r2SCAN on HSE06 geometries predicts that Mg on Si's site in 4H-SiC in P63mc (4H polytype, charge 0, spin 1, on the quasi-cubic site of Si, about Cs symmetry, nucleus: C with 4 Si at 1.88 to 1.90 Å, 5.47 Å from the atom with the most spin, mean of 2 alike) (remark: in a test radical the isotropic part was over 25% off the all-electron value) has an isotropic ¹³C hyperfine coupling constant of 7.56 MHz and a dipolar ¹³C hyperfine coupling constant T (A∥ = a_iso + 2T) of 4.67 MHz.

PBEsol on HSE06 geometries gives a native C interstitial (C_i) in cubic diamond (C) (charge +1, spin 1/2, about D2 symmetry, nucleus: C with 4 C at 1.41 to 1.58 Å, 1.41 Å from the atom with the most spin, mean of 4 alike) an isotropic ¹³C hyperfine coupling constant of 21.5 MHz, a dipolar ¹³C hyperfine coupling constant T (A∥ = a_iso + 2T) of 3.90 MHz and an integrated spin magnetization in the atom's Voronoi volume of 0.025 electrons.

r2SCAN on HSE06 geometries gives C on Al's site next to interstitial H in alpha-Al2O3 in R-3c (charge +1, spin 1/2, about C1 symmetry, nucleus: C with 3 O at 1.38 to 1.40 Å, part of the defect and with the most spin) (remark: this charge is never the stable one; in a test radical the isotropic part was over 25% off the all-electron value) an isotropic ¹³C hyperfine coupling constant of 476 MHz and a dipolar ¹³C hyperfine coupling constant T (A∥ = a_iso + 2T) of 82.0 MHz.

PBEsol on HSE06 geometries gives a C–S defect pair (C_Si–S_Si) in diamond cubic Si (charge +1, spin 1/2, about C3v symmetry, nucleus: C with 3 Si at 1.91 Å, part of the defect and with the most spin) (remark: sensitive to the k-mesh; rough, as it's sensitive to the k-mesh) an isotropic ¹³C hyperfine coupling constant of 22.2 MHz and a dipolar ¹³C hyperfine coupling constant T (A∥ = a_iso + 2T) of 16.5 MHz.

r2SCAN on HSE06 geometries gives Al on Si's site next to C on Si's site in β-Si3N4 in P63/m (charge 0, spin 1/2, about C1 symmetry, nucleus: C with 3 N at 1.35 to 1.41 Å, part of the defect, 2.58 Å from the atom with the most spin) (remark: in a test radical the isotropic part was over 25% off the all-electron value) an isotropic ¹³C hyperfine coupling constant of 0.20 MHz and a dipolar ¹³C hyperfine coupling constant T (A∥ = a_iso + 2T) of 0.75 MHz.